At the r²SCAN+D3(BJ) level, a freestanding sheet of NbMoS2Se2 (space group C2/m) (1-layer) shows a density of electronic states g(E) within roughly 0.2 eV on either side of the Fermi level of 0.491 states/eV per atom.

At the r²SCAN+D3(BJ) level, AlInGa3P5 (space group Cm) (remark: doubtful) shows a CBM effective mass of 0.38 mₑ.

At the LDA level, Nb3VO8 (space group Pm) (remark: doubtful: it includes the strain energy of another functional's geometry) shows a ΔEf of -2.81 eV/atom.

According to PBEsol+DMFT, antiperovskite Ti3InN has a largest lasting magnetic moment of any d shell in the paramagnetic regime of 0.273 μB and an instantaneous d-shell moment (maximum over sites) of 1.615 μB.